compound & system & functional & minimum Fe–O_ligand bond length [Å] & longest bond length from Fe to the ligand's O [Å] & shortest iron–water bond length [Å] & Fe–H2O bond length (max) [Å] \\
\hline
neutral complex [Fe(NO$_3$)$_2$(H$_2$O)$_3$] in water & pentagonal bipyramidal, quintet, ligand bound by 4 O; ligand, in any protonation state: nitrate & B3LYP-D4/C-PCM with no outer waters & 2.223 & 2.318 & 2.137 & 2.151 \\